Formula  Space group  Case  Theory  Result
PbAuBiSe3  P21/m  -  DFT (PBEsol)  near-Fermi-level density of states (DOS, window half-width ≈ 0.4 eV) 0.255 states/eV per atom
CoPdZrSi2  F222, No. 22  ordered I-4m2 structure  DFT (PBEsol)  near-Fermi-level density of states (DOS, window half-width ≈ 0.4 eV) 0.622 states/eV per atom
Lu3Fe2Co6Ni  R-3m, No. 166  -  WC  near-Fermi-level density of states (DOS, window half-width ≈ 0.4 eV) 1.217 states/eV per atom; DOS spin polarization near EF -51.99 %; largest on-site spin moment 2.499 Bohr magnetons
CuO  Cmce, No. 64  -  rev-vdW-DF2  near-Fermi-level density of states (DOS, window half-width ≈ 0.4 eV) 0.793 states/eV per atom
MoZrSeTe3  P3m1, No. 156  shear strain of +2.25% between the [11-20] and [0001] directions  HSE06 hybrid DFT  near-Fermi-level density of states (DOS, window half-width ≈ 0.4 eV) 0.174 states/eV per atom
La3FeAl2O9  Cmmm, No. 65  uniaxially strained by -1.6% along [010]  AM05  near-Fermi-level density of states (DOS, window half-width ≈ 0.4 eV) 0.197 states/eV per atom; DOS spin polarization near EF -31.40 %; largest on-site spin moment 3.387 Bohr magnetons
Bi5GeS5  C2/m, No. 12  -  TM  near-Fermi-level density of states (DOS, window half-width ≈ 0.4 eV) 0.368 states/eV per atom
NpSi2  C2/c, No. 15  -  DFT-LDA  near-Fermi-level density of states (DOS, window half-width ≈ 0.4 eV) 1.922 states/eV per atom; largest on-site spin moment 3.247 Bohr magnetons
Ti3VMo4Pd4  P-1, No. 2  -  HSE06 hybrid DFT  near-Fermi-level density of states (DOS, window half-width ≈ 0.4 eV) 0.473 states/eV per atom
Y2TiN3  Cmmm, No. 65  -  HSE06 hybrid DFT  near-Fermi-level density of states (DOS, window half-width ≈ 0.4 eV) 0.226 states/eV per atom
Sn4SbAs2  P1, No. 1  -  BEEF-vdW  near-Fermi-level density of states (DOS, window half-width ≈ 0.4 eV) 0.366 states/eV per atom
Ga2SbAs  Cm, No. 8  -  DFT (PBEsol)  near-Fermi-level density of states (DOS, window half-width ≈ 0.4 eV) 0.059 states/eV per atom
Sc3IrRhPb  P4mm, No. 99  -  vdW-DF-cx  near-Fermi-level density of states (DOS, window half-width ≈ 0.4 eV) 0.573 states/eV per atom
V2MoO8  C2/m, No. 12  4 GPa  DFT-LDA  near-Fermi-level density of states (DOS, window half-width ≈ 0.4 eV) 0.168 states/eV per atom
Ru6Cd5P  Immm  at 5 GPa  BEEF-vdW  near-Fermi-level density of states (DOS, window half-width ≈ 0.4 eV) 1.028 states/eV per atom; DOS spin polarization near EF -5.18 %; largest on-site spin moment 0.722 Bohr magnetons
Si3GeSn2  P3m1, No. 156  -3% biaxial strain parallel to (0001)  DFT (PBEsol)  near-Fermi-level density of states (DOS, window half-width ≈ 0.4 eV) 0.213 states/eV per atom; strain-induced change in total energy 21.42 meV atom⁻¹; mean in-plane normal stress in the tension-positive convention -4.513 GPa